DFT results

formula  symmetry  case  method  result
CuAl2-type CrSb2(101) slab  -  4.3 Å slab  r²SCAN  maximum site-projected spin moment 3.938 μ_B
RuNi2Si6  I4/mmm  -  PET-OMat-S (machine-learned potential)  incompressibility 155 GPa